DFT results

According to DFT-PBE, orthorhombic Cr2TaNbO8 (C222) has an average distance from Ta to its 6 nearest neighbors of 1.993 Å. According to HSE06@PBE, the (010) surface of SnGeN2 (Ima2) (11.5 Å film) has a theoretical direct gap Eg,dir of 1.656 eV. According to SevenNet-l3i5 (machine-learned potential), Hf2Pt5NiSi8 (Pm) has a cell volume per atom of 15.8 Å³/atom. According to DFT-r2SCAN, orthorhombic MoW2O9 (Cmmm) has a B0 of 188 GPa.